Computed values

HISS predicts that an O vacancy near the interface of monoclinic HfO2(001) on amorphous SiO2 (3.5 Å into the amorphous SiO2 from interface 2, at a site bonded to 2 Si) (remark: one site in one model; shallow levels aren't counted; includes a wider rearrangement of the stack) has an equilibrium defect charge state for EF at the monoclinic HfO2 VBM of 2 e and a stable q for EF = CBM of monoclinic HfO2 of 0.00 e.